Simulation summary

Formula  System  Theory  Kinetic energy distribution (KED) fraction for the Si atom in the defect  Normalized kinetic energy distribution (KED) weight in the mode for a neighboring N atom 1.79 Å away from the defect's Si  Normalized kinetic energy distribution (KED) weight in the mode for a neighboring N atom 1.74 Å away from the defect's Si  Mode kinetic energy fraction on N at 1.78 Å from the defect Si atom (higher value of 2 such neighbors)  Kinetic energy distribution (KED) fraction for the more weakly contributing of 2 N atoms located 1.78 Å from the defect Si  Inclination to the c axis of the motion of the silicon atom in the defect [°]
hexagonal gallium nitride  Si–Mn defect pair (SiGa–MnGa), charge 0, Cs symmetry, local vibrational mode: the 6th highest of 8, in a phonon gap  r2SCAN meta-GGA  0.41  0.11  0.09  0.04  0.04  40